| formula | space group | theory | result |
|---|---|---|---|
| BaNa₆O₄ | P4₂/nmc | DFT-r2SCAN | distance to the next valence band 0.00 eV |
| Cl₈IPa₂ | C2/m | r2SCAN+rVV10 | band centre from the valence band top (filled shells, Cl 3p) -3.74 eV |